Simulation summary

At the rev-vdW-DF2 level, SiCl3 on the Ni-terminated (100) surface of δ-Ni2Si (axes b < a < c) bearing 3.8 SiCl species per nm² (A = 1.05 nm²) shows a minimum adsorbate–surface Si–Ni distance of 2.22 Å, a minimum adsorbate–surface Cl–Ni distance of 2.27 Å and a r_max(Cl–Si), adsorbate-internal bonds of 2.21 Å.